Q: What does PBEsol give for NbRuN (P4/nmm)?
A: The enthalpy of formation is -0.7 eV/atom.